With B2GP-PLYP-D3(BJ)//ωB97X-D3(BJ), we obtain for gaseous MnCp(CO)(SMe2)⁺ (sextet, cation of: carbonyl(cyclopentadienyl)(dimethyl sulfide)manganese) (remark: a ground state's spin is unsure) an electronic energy difference E(quartet) − E(sextet) of 0.23 eV. With HSE06 on r²SCAN geometries, we obtain for an In atom (bonded to 6 O; 3.34 Å from the defect) at interstitial H (charge -1; as a hydroxyl; nearest metals In at 2.5 Å, In at 2.5 Å, In at 2.7 Å, Zn at 2.8 Å and In at 2.9 Å) in non-crystalline In-Zn oxide of metal composition In:Zn = 1:1 (remark: such values missed their lab check, which had only other elements; a learned potential made the glass; it may ionize in a larger cell; metals trap two of the electrons, and in HSE06 such forms are almost never as stable as charge +1) a ¹¹⁵In quadrupolar coupling constant C_Q of 157 MHz. Calculations on Cu_Al in InAl3P4 in P-43m (ordered phase of the alloy) with r²SCAN with HSE06 band edges + a polaron self-interaction correction (remark: less sure for a partly filled d or f shell; the host's gap may be too narrow; this method missed its lab check) yield a charge-state transition level (−/2−) referenced to the VBM of 1.47 eV and a charge-state transition level (−/2−) under the CBM of 0.94 eV. With transition-state theory on HSE06-D3(BJ)//r²SCAN+rVV10 with a ωB97M-V cluster correction, we obtain for the etch step (*Ge)GeCl3 + Br(g) → *Ge• + GeBrCl3(g) (Br• breaking the last Ge-Ge back bond; once the site has reacted with 2 Cl2) on Ge(100)-(2×1), with one Cl on each dimer atom (1.28 nm² cell) (remark: r2SCAN+rVV10 missed its lab check on barriers; includes the strain of a crowded layer; semilocal DFT tends to lower or remove radicals' barriers) a log10 of the surface reaction rate constant in s⁻¹ at 25 °C, from the adsorbed state of 2.1 and a log10 of the surface reaction rate constant in s⁻¹ at 250 °C, from the adsorbed state of 6.6. Calculations on an O atom (bonded to 1 In and 3 Zn; 3.40 Å from the defect) at an O vacancy with one H 3.2 Å away (charge -1; as H on metal; the missing O was bonded to 4 Zn; the metals nearest to the vacant site are Zn at 1.5 Å, Zn at 1.6 Å, Zn at 2.0 Å, Zn at 2.7 Å and Zn at 3.2 Å) in non-crystalline In-Zn oxide of metal composition In:Zn = 1:3 with DFT (r2SCAN) (remark: such values missed their lab check; a learned potential made the glass; it may ionize in a larger cell; metals trap two of the electrons, and in HSE06 such forms are almost never as stable as charge +1) yield a ¹⁷O quadrupolar coupling constant C_Q of 3.84 MHz and an electric field gradient asymmetry parameter of 0.30. Calculations on oxygen vacancy near the a-ZrO2/a-SiO2 interface (at a depth of 5.6 Å in amorphous SiO2 from interface 2, 2-fold coordinated by Si, EF = E_VBM of a-ZrO2, relative to molecular O2) with hybrid DFT (HSE06) (remark: one site in one model; includes a wider rearrangement of the stack; not converged with the cell's size; not checked against measurements) yield a defect formation energy E_f for q = +2 of -0.36 eV. Calculations on Pca2₁ ZrO2 with an uncompensated oxygen-vacancy concentration of 1.56% of the O sublattice (epitaxially constrained to the polar phase's 0% biaxially strained (111) plane, in its own most stable orientation, Zr32O63 cell) with r²SCAN+rVV10 (remark: not checked against measurements) yield a calculated Eg (counting any defect levels) of 1.69 eV. Calculations on Br on S's site in zinc-blende ZnS in F-43m (with the pure elements as reservoirs) with r²SCAN with HSE06 band edges (remark: not checked against measurements) yield a defect formation energy E^f for a mid-gap Fermi level of 0.65 eV and a thermodynamically stable charge state at EF = E_VBM + Eg/2 of 1 e. With LAK ΔSCF on r²SCAN geometries, we obtain for a Zn atom (with a share of the trapped electrons; neighbours O at 1.96, 1.98 and 2.07 Å; nearest metal In at 2.62 Å; 3.88 Å from the defect) at interstitial H (charge -1; as a hydroxyl; nearest metals Zn at 2.5 Å, In at 2.6 Å, In at 2.6 Å, Zn at 2.7 Å and In at 2.9 Å) in non-crystalline In-Zn oxide of metal composition In:Zn = 2:1 (remark: not checked against measurements; a learned potential made the glass; it may ionize in a larger cell; metals trap two of the electrons, and in HSE06 such forms are almost never as stable as charge +1; includes a lasting rearrangement of the glass; without the cell's charged background, about 0.2 eV higher per unit of positive charge) a Zn 2p chemical shift in binding energy, referenced to the average of all Zn sites in the defect-free film of -0.28 eV. Calculations on an O atom (bonded to 3 Ga; 2.56 Å from the defect) at interstitial H (charge -1; as H on metal; nearest metals Ga at 1.5 Å, Ga at 2.7 Å, Ga at 2.8 Å, Ga at 3.2 Å and Zn at 3.4 Å) in non-crystalline Ga-Zn oxide of metal composition Ga:Zn = 5:1 with DFT (r2SCAN) (remark: such values missed their lab check; a learned potential made the glass; usually not the lowest form at this charge) yield a ¹⁷O quadrupolar coupling constant C_Q of 6.88 MHz and an electric field gradient asymmetry parameter of 0.26. With RPBE on r²SCAN geometries, we obtain for vacancy-assisted Bi migration in RuAl in Pm-3m (Al-site species + V_Al pair, chemical-potential range cut off by elemental precipitation or spontaneous vacancies, stability against other compounds not imposed) (remark: the same calculation in r2SCAN missed its lab check; a structure wasn't relaxed in its final electronic state; an upper bound; the vacancy wasn't relaxed in its final electronic state; diffusion in real samples may be far faster) a Ru-rich activation energy for diffusion via equilibrium vacancies of 4.85 eV and an Al-rich activation energy for diffusion via equilibrium vacancies of 6.12 eV. With B2GP-PLYP-D3(BJ)//ωB97X-D3(BJ), we obtain for the gas-phase dissociative electron attachment e⁻ + WCl5(OtBu) → WCl4(OtBu)⁻ + Cl (remark: not checked against measurements) a thermodynamic threshold energy at 0 K of 0.01 eV. With DFT (r2SCAN), we obtain for an O atom (bonded to 2 In and 1 Ga; 2.82 Å from the defect) at interstitial H (charge +1; as a hydroxyl; nearest metals Ga at 2.3 Å, In at 2.6 Å, In at 2.7 Å, In at 2.9 Å and In at 2.9 Å) in a-InGaZnO (In:Ga:Zn = 2:3:1) (remark: such values missed their lab check; a learned potential made the glass) a ¹⁷O quadrupolar coupling constant C_Q of 5.32 MHz and an electric field gradient asymmetry parameter of 0.59. With DFT-PBEsol, we obtain for the band of the Mo-Cl stretch of Cl bonded to Mo (one mode per cell) at the reacting site after the step MoO2Cl2 → MoO2Cl* + Cl* on bare Ni(111) surface (cell area 0.8 nm²) (remark: such values missed their lab check in r2SCAN+rVV10; the product may have lower forms) a vibrational frequency in the harmonic approximation of 415 1/cm. With hybrid DFT (HSE06), we obtain for the Cl_O-Y_Zr complex in monoclinic ZrO2 (charge +1, spin 1/2, on the O site with 3 Zr at a mean 2.09 Å, about C1 symmetry, nucleus: Cl with 2 O at 2.37 to 2.70 Å, 3 Zr at 2.47 to 3.03 Å and 1 Y at 2.74 Å, part of the defect, 2.37 Å from the atom with the most spin) (remark: this charge is never the stable one; the isotropic part lacks core polarization; in a test radical the isotropic part was over 25% off the all-electron value) an isotropic hyperfine parameter A_iso of chlorine-35 of 67.8 MHz and a ³⁵Cl dipolar hyperfine constant T (A∥ = a_iso + 2T) of 26.4 MHz. With rev-vdW-DF2, we obtain for CH2CN on the Ni/Si-terminated NiSi(010) surface (b < a < c setting) a smallest bond length between C of the adsorbate and Si of the surface of 1.92 angstrom, a smallest bond length between N of the adsorbate and Si of the surface of 1.80 angstrom, a smallest bond length between N of the adsorbate and Ni of the surface of 2.05 angstrom, a r(C–H) within the adsorbate of 1.10 angstrom, a C–C bond length in the adsorbate of 1.48 angstrom and a r(C–N) within the adsorbate of 1.31 angstrom.